Computed values

DFT (r2SCAN) gives the strontium scandium selenide Sr<sub>2</sub>Sc<sub>2</sub>Se<sub>5</sub> (C2/c, no. 15) a formation energy of -2.06 eV/atom. DFT (r2SCAN) gives the gallium aluminum boride Ga<sub>2</sub>AlB<sub>3</sub> (P2<sub>1</sub>/m, no. 11) a formation energy of 0.03 eV/atom. DFT (r2SCAN) predicts that the yttrium iridium boride YIrB (P2<sub>1</sub>2<sub>1</sub>2<sub>1</sub>, no. 19) has a formation energy of -0.84 eV/atom. r²SCAN+U predicts that the copper tin oxide Cu<sub>2</sub>SnO<sub>4</sub> (P-1, no. 2) has a formation energy of -1.13 eV/atom. DFT (r2SCAN) gives GeSi<sub>2</sub>N<sub>4</sub> (R-3m, no. 166) a formation energy of -0.79 eV/atom. DFT (r2SCAN) gives intermetallic TaZn (R-3m, no. 166) a formation energy of -0.12 eV/atom. DFT (r2SCAN) predicts that the lutetium iron cobalt carbide Lu<sub>2</sub>FeCoC<sub>2</sub> (P-4m2, no. 115) has a formation energy of -0.35 eV/atom. DFT (r2SCAN) predicts that intermetallic Mn<sub>5</sub>Co<sub>2</sub>Al (Pmn2<sub>1</sub>, no. 31) has a formation energy of -0.22 eV/atom. DFT (r2SCAN) gives the yttrium aluminum oxide YAl<sub>3</sub>O<sub>6</sub> (C2/c, no. 15) (NSP calculation) a formation energy of -3.45 eV/atom. r²SCAN+rVV10 gives Ge<sub>2</sub>TeS<sub>6</sub> (C2/c, no. 15) a formation energy of -0.17 eV/atom. DFT (PBEsol) predicts that the molybdenum chromium germanide MoCrGe<sub>4</sub> (F222, no. 22) has a formation energy of -0.04 eV/atom. DFT (r2SCAN) gives the gold ruthenium oxide Au<sub>2</sub>RuO<sub>6</sub> (C2/m, no. 12) a formation energy of -0.26 eV/atom.